Calculated properties

alpha-cristobalite SiO2 (101) surface, single silanol coverage 4.9 /nm², reaction O-H* + MoOCl4 → O-MoCl4(OH)* (addition across a double bond), 1.63 nm² cell by transition-state theory on ωB97M-V//r2SCAN+rVV10 (remark: not checked against measurements; a higher saddle may lie on the way) → log10 of the rate constant of crossing the barrier in s⁻¹ (from the adsorbed state, 300 °C) 2.3, log10 of the rate constant of crossing the barrier in s⁻¹ (from the adsorbed state, 400 °C) 3.8
otherwise Br-passivated Si(001)-2×1 surface, reaction AsH3(g) → AsH2* + H* (dissociative adsorption) at the two atoms of one dimer (bare Si and bare Si), 2.36 nm² cell by transition-state theory on RPBE//r2SCAN+rVV10 (remark: r2SCAN+rVV10 missed its lab check on barriers) → log10 of the rate constant of crossing the barrier in s⁻¹ (from the adsorbed state, 1000 °C) 11.0
otherwise H-covered Si(001)-2×1, reaction Si3H8(g) → SiH(SiH3)2* + H* (dissociative adsorption) at the two atoms of one dimer (bare Ge and bare Ge), 2.36 nm² cell by transition-state theory on rev-vdW-DF2//r2SCAN+rVV10 (remark: r2SCAN+rVV10 missed its lab check on barriers) → log10 of the rate constant of crossing the barrier in s⁻¹ (from the adsorbed state, 800 °C) 9.8, log10 of the rate constant of crossing the barrier in s⁻¹ (from the adsorbed state, 1000 °C) 10.2